{"compound": "YCr4Al8", "space_group": "I4/mmm, No. 139", "method": "DFT-r2SCAN", "net magnetic moment [μB per atom]": 0.00}
{"compound": "Mn3GaH", "space_group": "P4mm", "method": "DFT-PBE", "volume [Å³ per atom]": 10.5}
{"compound": "WMoCl6", "space_group": "P1", "method": "r2SCAN+rVV10", "volume [Å³ per atom]": 22.3}
{"compound": "Rb3AuHg2Pb2", "space_group": "C2/m, No. 12", "method": "DFT-HSE06", "theoretical least direct gap [eV]": 0.36}
{"compound": "La4GeTeS2Br2", "space_group": "R3m, No. 160", "method": "DFT-HSE06", "theoretical band gap [eV]": 0.86}
{"compound": "SrAlNbO5", "space_group": "C2/c, No. 15", "method": "DFT-r2SCAN", "density [g/cm³]": 4.49, "energy above competing phases [meV/atom]": 21, "cohesive energy [eV/atom]": 6.47}
{"compound": "RbRh2Sb2", "space_group": "I4/mmm, No. 139", "method": "DFT-r2SCAN", "theoretical band gap [eV]": 0.00}
{"compound": "Pu2O3", "space_group": "P-3m1", "method": "DFT-r2SCAN", "remark": "the magnetic order is undecided", "net magnetic moment [μB per atom]": 0.00}
{"compound": "RbAlSiS4", "space_group": "I-4", "method": "r2SCAN+rVV10", "theoretical band gap [eV]": 4.04}
{"compound": "KV2O4", "space_group": "Pnma, No. 62", "method": "r2SCAN+U", "formation energy [eV per atom]": -2.35}
{"compound": "BeIF", "space_group": "P2_1/c, No. 14", "method": "r2SCAN+rVV10", "volume [Å³ per atom]": 22.8}
{"compound": "KMgBe3F9", "space_group": "R3", "method": "DFT-r2SCAN", "formation energy [eV per atom]": -3.51}
{"compound": "AgSrF4", "space_group": "I4/mcm, No. 140", "method": "DFT-r2SCAN", "net magnetic moment [μB per atom]": 0.00}
{"compound": "RaYMn2O6", "space_group": "Pmc2_1, No. 26", "method": "DFT-r2SCAN", "theoretical band gap [eV]": 0.00}
{"compound": "Rb2MnF5", "space_group": "P4/mmm, No. 123", "method": "r2SCAN+U+rVV10", "volume [Å³ per atom]": 18.3}
{"compound": "KNaY2Te4", "space_group": "R-3m, No. 166", "method": "r2SCAN+rVV10", "density [g/cm³]": 4.72, "energy above competing phases [meV/atom]": 1, "cohesive energy [eV/atom]": 4.22}
{"compound": "NbSe2Br2", "space_group": "P-1", "method": "DFT-HSE06", "theoretical least direct gap [eV]": 1.95}
{"compound": "MnFeO3", "space_group": "Pnma, No. 62", "method": "DFT-r2SCAN", "largest atomic moment [μB]": 3.44, "magnetisation [T]": 0.00, "lead of parallel spins over the best other order [meV per magnetic atom]": -292}
{"compound": "Ba2LuAlO5", "space_group": "P6_3/mmc, No. 194", "method": "DFT-HSE06", "theoretical band gap [eV]": 3.77}
{"compound": "Gd2O", "space_group": "R-3m, No. 166", "method": "DFT-r2SCAN", "net magnetic moment [μB per atom]": 0.00}
{"compound": "NbS2Br2", "space_group": "C2/m, No. 12", "method": "DFT-PBE", "density [g/cm³]": 3.53, "energy above competing phases [meV/atom]": -20, "cohesive energy [eV/atom]": 4.05}
{"compound": "CsAgF5", "space_group": "P2_1, No. 4", "method": "DFT-r2SCAN", "formation energy [eV per atom]": -1.67}
{"compound": "GdScIr4", "space_group": "F-43m, No. 216", "method": "PBEsol, at 300 K with vibrations", "volume at 300 K with vibrations by PBEsol [Å³ per atom]": 17.17}
{"compound": "CaEu2O3", "space_group": "C2/c", "method": "DFT-r2SCAN", "formation energy [eV per atom]": -3.06}